Calculated properties

[r2SCAN+D3(BJ)] PoI₄ in P1̄, I-site S (2-fold site), 1 in 24: calculated widest gap near the Fermi level = 0.945 eV, calculated gap between filled and empty levels = 0.714 eV
[DFT-r2SCAN] ZnReF₆ in R3̄, F-site O, 4.17% O (remark: doubtful): calculated widest gap near the Fermi level = 1.189 eV, calculated gap between filled and empty levels = 1.189 eV
[DD-PBE0] SrCa2PbTe4 in P2/m, Bi substituting for Te (next to 3 Ca, 1 Pb and 2 Sr), 1 in 16 (remark: doubtful: the k-mesh, or the interpolation on it, may be too coarse): calculated widest gap near the Fermi level = 1.604 eV, largest spin moment on one atom = 0.294 μB
[DFT-HSE06] Zn₂SiO₅ in Cm: calculated widest gap near the Fermi level = 4.160 eV, calculated gap between filled and empty levels = 4.160 eV